Within r²SCAN+rVV10, the F-modified AlN(0001) surface (3 F per 4 top Al) after exchanging 6.0 N per nm² for 3 F each (1.00 nm² surface cell) (remark: a rebuilt layer, which a real surface needn't reach; from a provisional projection; the polar slab has an unscreened field) is found to have a mean ICOHP of the intact back bonds to F, N before the modification (surface Al bonded to 2 F of the added atoms) of -5.08 eV and a mean ICOHP of the intact back bonds to F, N after the modification (surface Al bonded to 2 F of the added atoms) of -5.36 eV.